First-principles data

Formula  Space group  System  Functional  Remark  Result
the gas-phase dissociative electron attachment e⁻ + TiHF3 → TiHF2 + F⁻  -  -  r2SCAN-D4//ωB97X-D3(BJ)  not checked against measurements  thermochemical threshold energy at 0 K 2.93 eV
reaction Ru(cyclo[CH2CHCHCHCHCH])(cymene)* → Ru(cymene)* + cyclo[CH2CHCHCHCHCH]* on Ru(0001)  -  cymene: p-cymene  RPBE//rev-vdW-DF2  the barrier may be far too high, as the path may not begin at the reactant's lowest pose; no saddle, as the path falls straight to the products  energy of the proposed path's top above the adsorbed reactant 0.17 eV
amorphous SiO2 with 4.1 OH per nm²  -  reaction [C5H9O2]* + Ru(tmm)(CO)3 → [C5H9O2]Ru(tmm)(CO)2* + CO (Ru(tmm)(CO)3 = tricarbonyl(trimethylenemethane)ruthenium) at a full inhibitor layer of pivalic acid (bound by tBuCOOH + OH* → C5H9O2* + H2O; 2.8 per nm²), less one molecule per cell,, 1.45 nm² cell, gas at 10 Pa  transition-state theory on r2SCAN+rVV10  not checked against measurements; an unconfirmed saddle; one patch of a glass that a learned potential made; the slab has a lower form; with estimated vibrations  Arrhenius activation energy of the reaction from the adsorbed state (250 °C) 1.78 eV; log10 of the prefactor of the reaction from the adsorbed state in s⁻¹ (250 °C) 12.8; log10 of the rate constant of the reaction from the adsorbed state in s⁻¹ (250 °C) -4.4; log10 of the reverse rate constant in s⁻¹ (250 °C) 10.7; log10 of the reaction probability per collision (250 °C) -16.1
ZnInGaO4  #160  As_Ga defect, ordered cell, neutral defect  r²SCAN  rough, as an atom is too loosely held to be harmonic  stretching force constant between As and O (the 2 nearest O) 6.1 eV/Å²; stretching force constant between As and O (the 3rd nearest O) 2.5 eV/Å²; stretching force constant between As and O (the 4th nearest O) -0.6 eV/Å²; stretching force constant between As and O (the 5th nearest O) 1.0 eV/Å²